Computed values

Crystal & Space group & Case & Functional & Remark & Result \\
\hline
TaVPt$_6$ intermetallic & Cmmm & - & rSCAN & - & magnetization M 0.16 μB/atom \\
BaZn2AlGe & Imm2 & - & PET-MAD-S 1.6 (machine-learned potential) & - & shear modulus (VRH average) 37.97 GPa; isotropic Young's modulus in the Voigt–Reuss–Hill (VRH) scheme 92.20 GPa; polycrystalline Poisson's ratio ν (Hill average) 0.214; longitudinal sound speed in the polycrystalline material 4.310 km s⁻¹; polycrystalline shear wave velocity 2.600 km s⁻¹; elastic Debye temperature θ$_D$ 306.6 K \\
Mg$_2$LaNbO$_6$ (magnesium lanthanum niobium oxide) & I4/m & - & HSE06 & - & calculated band gap 2.75 eV \\
Ni2Te & Cmcm & +1.5% biaxial strain in the (010) plane & rVV10 & without LO-TO splitting & highest phonon wavenumber at q = 0 (without LO–TO splitting) 252 1/cm \\